Calculations on Co2PdPt9 (P4/mmm, no. 123) with DFT (r2SCAN) yield a Bader volume averaged over Co sites of 9.7 Å3, a Bader volume averaged over Pd sites of 13.6 Å3 and a Bader volume averaged over Pt sites of 16.0 Å3.
With DFT (r2SCAN), we obtain for YH3 (P63cm) a Bader volume averaged over Y sites of 13.7 Å3 and a Bader volume averaged over H sites of 8.2 Å3.